Within r²SCAN+rVV10, Sr₂PdPtBi₄ [Amm2] is found to have an electron occupation of the 6p subshell per bismuth atom of 3.7 and a DOS-weighted average of E − E_F over occupied Bi 6p states of -3.03 eV.
La4SnAs2S [P2/m] was studied in r²SCAN+rVV10, where its incompressibility equals 66 GPa.
Within r²SCAN shifted to the HSE06 gap, K₂PaF₆ [P6̄2m] is found to have a zero-frequency electronic refractive index of 1.51, an ion-clamped dielectric constant of 2.27, a refractive index at 589 nm of 1.52, a birefringence Δn at long wavelengths of 0.028, a Δn(589 nm) of 0.040 and a V-number of 46.
Within r²SCAN+rVV10, Sn₄Bi [P2₁/c] is found to have a density of states at the Fermi energy of 0.48 per eV per atom.
Within r²SCAN, La2Mg16Pd [R3m] is found to have a stiffness coefficient c11 of 77.1 GPa, a stiffness coefficient c12 of 25.9 GPa, a stiffness coefficient c13 of 20.9 GPa, a stiffness coefficient c33 of 86.9 GPa, a stiffness coefficient c44 of 21.7 GPa and a stiffness coefficient c14 of -1.8 GPa.
TaRu₂Rh [P4/mmm] was studied in r²SCAN, where its EFG tensor eigenvalue V_zz for Ta equals -1.48 ×10²¹ V/m², its electric field gradient asymmetry η at the tantalum nucleus equals 0.00, its Ta quadrupolar coupling magnitude equals 113 MHz, its highest-frequency Ta NQR line equals 24.3 MHz, its EFG tensor eigenvalue V_zz for Ru equals -1.34 ×10²¹ V/m² and its electric field gradient asymmetry η at the ruthenium nucleus equals 0.23.
Within r²SCAN+U, Cs₂Mn(SO₄)F₃ [P2₁/c] is found to have an electron occupation of the 5p subshell per cesium atom of 6.0, an occupied Cs 5p band centre relative to the VBM of -6.31 eV, an electron occupation of the 3d subshell per manganese atom of 4.8, an occupied Mn 3d band centre relative to the VBM of -3.57 eV, an electron occupation of the 3p subshell per sulfur atom of 1.2 and an occupied S 3p band centre relative to the VBM of -6.40 eV.
Nb₂MoIn [P4/mmm] was studied in r²SCAN, where its ε_2 at 0.5 eV excluding the intraband (Drude) term equals 30, its ε_2 at 0.75 eV excluding the intraband (Drude) term equals 36, its ε_2 at 1 eV excluding the intraband (Drude) term equals 36, its ε_2 at 1.25 eV excluding the intraband (Drude) term equals 33, its ε_2 at 1.5 eV excluding the intraband (Drude) term equals 31 and its ε_2 at 2 eV excluding the intraband (Drude) term equals 28.
Within r²SCAN, Cu₁₃Ga₂ [P1̄] is found to have an enthalpy of formation of -0.05 eV atom⁻¹.
Within r²SCAN, KCe₂CuS₅ [I4/mcm] is found to have an electron effective mass in the ab plane of 12 m0.
Within HSE06, CrTiF6 [C2/m] is found to have a computed smallest direct gap of 2.51 eV.
BaZnSbH [P3m1] was studied in HSE06, where its computed band gap equals 1.65 eV.